DFT (LDA) gives the (100) surface of MnGaSn (space group P4/nmm) (6.1 Å film) a computed band gap of 0.0 eV.
HSE06@PBE gives Ge₃Si₂Sn (010) (space group Imm2) (6.1 Å slab, dangling bonds saturated with H) a computed band gap of 1.5 eV.
HSE06@PBE predicts that the (001) surface of Na₂CdSnS₄ (sodium cadmium tin sulfide) (space group I-42m) (t_film = 13.1 Å) has a computed band gap of 1.6 eV.
LDA (VWN) gives Y₂Sc₃N₅ (yttrium scandium nitride) (space group C2/m) a computed band gap of 0.0 eV.
HSEsol predicts that a (11-20)-oriented film of TaN (tantalum nitride) (approximately 7 Å thick, with Mo on the outermost Ta sites) has a computed band gap of 0.0 eV.
HSE06@PBE predicts that ordered Sn₀.₂₅Ge₀.₂₅Si₀.₅O₂ (space group Pm) has a computed band gap of 4.3 eV.
HSE06@PBE predicts that CuPt-ordered GaAlAs2 (space group R3m) has a computed band gap of 1.6 eV.
DFT-HSE06 gives ordered Cd₀.₅Hg₀.₅S₀.₅Te₀.₅ (11-20) (space group P3m1) (t_film = 8.7 Å) a computed band gap of 2.0 eV.
PBE+D3(BJ) gives ordered MoS₀.₅SeTe₀.₅ (space group P2₁/m) a computed band gap of 0.8 eV.
DFT (LDA) gives NbW2S3Se3 (space group Cm) a computed band gap of 0.0 eV.
PBE+D3(BJ) predicts that an atomically thin sheet of ordered W₀.₇₅Mo₀.₂₅Te₁.₇₅Se₀.₂₅ (space group Pm) (1 monolayer) has a computed band gap of 0.0 eV.
PBE+D3(BJ) predicts that matlockite-type BaClF has a computed band gap of 5.5 eV.